Calculated properties

optPBE-vdW run on hexagonal Hf2CAs in P6_3/mmc, at the lattice parameters of Hf2CSb finished: calculated band gap = 0.0 eV
HSE06 run on CuAlC4N4 in P-43m finished: calculated band gap = 4.4 eV